Calculated properties

Compound  Space group  Case  Method  Remark  Net spin on the atom (in its Voronoi cell) [electrons]
4H-silicon carbide  -  arsenic-silicon pair (As_Si–Si_C), 4H polytype, charge 0, spin 1/2, on the hexagonal site of C and the quasi-cubic site of Si, about Cs symmetry, nucleus: C with 4 Si at 1.89 Å, 3.56 Å from the atom with the most spin, mean of 2 alike  r²SCAN on HSE06 geometries  this charge is never the stable one  0.006
o-hafnia  Pca21  aluminum-hydrogen pair (Al_Hf–H_i), charge +1, spin 1/2, about C1 symmetry, nucleus: Hf with 7 O at 2.05 to 2.26 Å, 2.13 Å from the atom with the most spin  DD-PBE0 on HSE06 geometries  a lower, rearranged state exists; the electron may be partly the host's own  -0.007